DFT results

MgGeSe2 (P3m1) was studied in GLLB-SC, where its hole mass (harmonic mean over directions) equals 0.133 m_e. Within LDA+U, Pb2HfTiO6 (P4mm) is found to have a hole mass (harmonic mean over directions) of 0.485 m_e. Within PBE, Y3Sc2InN6 (P2/m) (+0.75% [100] uniaxial strain) is found to have a hole mass (harmonic mean over directions) of 0.479 m_e, an energy relative to the unstrained cell of 0.595 meV/atom and a uniaxial stress, positive in tension of 1.941 GPa. LaTiTaO6 (Pna2_1) was studied in TPSS (remark: doubtful), where its hole mass (harmonic mean over directions) equals 1.974 m_e. Zn7S4Se3 (R3m) (+1.6% biaxial strain in the (0001) plane, other dimensions held) was studied in r2SCAN, where its hole mass (harmonic mean over directions) equals 0.422 m_e, its energy relative to the unstrained cell equals 5.329 meV/atom and its mean in-plane stress, positive in tension equals 2.631 GPa. Within PBE+D3(BJ), Hf3TiS8 (P2/m) is found to have a hole mass (harmonic mean over directions) of 0.593 m_e, a shear modulus (Hill average) of 29.97 GPa, a Young's modulus (Hill average) of 72.48 GPa and a Poisson's ratio (Hill average) of 0.209. SiO2 (C2) was studied in PBE+D3(BJ) (remark: doubtful), where its hole mass (harmonic mean over directions) equals 4.667 m_e. Within r2SCAN+rVV10, In6P5As (P3m1) is found to have a hole mass (harmonic mean over directions) of 0.164 m_e. A 2D sheet of Sb2Se3 was studied in PBEsol, where its hole mass (harmonic mean over directions) equals 0.838 m_e. Within PBEsol, cubic LaAlO3 (Pm-3m) (-0.5% biaxial strain in the (001) plane) (remark: doubtful) is found to have a hole mass (harmonic mean over directions) of 0.895 m_e. Within LDA, CaPbZr2O6 (Pmm2) (at 2.5 GPa) (remark: doubtful) is found to have a hole mass (harmonic mean over directions) of 2.183 m_e. MgZn2S2Te (Imm2) was studied in PBEsol+D3, where its hole mass (harmonic mean over directions) equals 0.570 m_e. PAsO4 (Pnma) was studied in r2SCAN+D3(BJ) (remark: doubtful), where its hole mass (harmonic mean over directions) equals 3.440 m_e. ZnIn2Se4 (Aem2) (+2.4% biaxial strain in the (001) plane) was studied in PBEsol, where its hole mass (harmonic mean over directions) equals 0.286 m_e, its energy relative to the unstrained cell equals 4.286 meV/atom and its mean in-plane stress, positive in tension equals 1.072 GPa. Within PBE, SnGeSi4N8 (Pm) (+1.2% uniaxial strain along [100]) (remark: doubtful) is found to have a hole mass (harmonic mean over directions) of 1.429 m_e. KSbO2 (R-3m) was studied in RPBE (remark: doubtful: the gap is so narrow that the bands may be inverted), where its hole mass (harmonic mean over directions) equals 2.207 m_e. Within PBE+D3(BJ), WMoS2Se2 (P-6m2) is found to have a hole mass (harmonic mean over directions) of 0.760 m_e. Na2TaNbO6 (P4/mmm) was studied in LDA (remark: doubtful), where its hole mass (harmonic mean over directions) equals 1.515 m_e. CsKMnF6 (F-43m) was studied in PBEsol (remark: doubtful), where its hole mass (harmonic mean over directions) equals 8.890 m_e. MgZnSi2As4 (I-4) (-2.4% [110] uniaxial strain) was studied in PW91, where its hole mass (harmonic mean over directions) equals 0.198 m_e. BaTiO3 (Amm2) (+2.4% biaxial strain in the (001) plane) was studied in PBEsol, where its hole mass (harmonic mean over directions) equals 1.211 m_e, its energy relative to the unstrained cell equals 14.44 meV/atom and its mean in-plane stress, positive in tension equals 7.397 GPa. Within PBE+D3(BJ), WSSe (P-3m1) ((0001) plane strained biaxially by +2%, remaining dimensions unchanged) (remark: doubtful: the gap is so narrow that the bands may be inverted) is found to have a hole mass (harmonic mean over directions) of 0.810 m_e. cubic AgTaO3 ((001) plane strained biaxially by -3%, remaining dimensions unchanged) was studied in PBE (remark: doubtful), where its hole mass (harmonic mean over directions) equals 0.859 m_e. GeSiN2 (R3m) was studied in PBE+D3(BJ), where its hole mass (harmonic mean over directions) equals 0.951 m_e. KLiZrN2 (P-4m2) was studied in PBE, where its hole mass (harmonic mean over directions) equals 1.136 m_e. Ga2AlSbAs2 (I-4m2) was studied in WC (remark: doubtful: the gap is so narrow that the bands may be inverted), where its hole mass (harmonic mean over directions) equals 0.060 m_e. Ba3SnTi2O9 (Cmmm) was studied in PBE+U, where its hole mass (harmonic mean over directions) equals 1.129 m_e. MgMn3Se4 (P-4m2) was studied in PBEsol (remark: doubtful), where its hole mass (harmonic mean over directions) equals 2.580 m_e. YAlO3 (P63/mmc) (on the lattice of InAlO3) was studied in r2SCAN, where its hole mass (harmonic mean over directions) equals 1.254 m_e. Within r2SCAN+rVV10, La2Si2O7 (Fd-3m) is found to have a hole mass (harmonic mean over directions) of 0.813 m_e. Within PBE, GeSi3 (Cm) (-2% [001] uniaxial strain) is found to have a hole mass (harmonic mean over directions) of 0.267 m_e, an energy relative to the unstrained cell of 3.286 meV/atom and a uniaxial stress, positive in tension of -2.326 GPa. Within LDA, AlSiGeTaO8 (I-4m2) ((001) plane strained biaxially by +1%) (remark: doubtful) is found to have a hole mass (harmonic mean over directions) of 1.413 m_e.